Computed values

| crystal | space group | case | functional | net spin magnetic moment per cell [μB] | maximum local spin moment [μB] |
|---|---|---|---|---|---|
| MgZn2WO6 | R3 | Al substituting for Zn (3-fold site), 1 in 8 | AM05 | 0.982 | 0.215 |